Calculated properties

Within r2SCAN+rVV10, Co2La6Rh (P-31m, no. 162) is found to have a volume-normalised absorption cross-section of a small spherical particle in water over 400–700 nm of 15 μm²/μm³ and a volume-normalised absorption cross-section of a small spherical particle in water over 700–1350 nm of 5.2 μm²/μm³.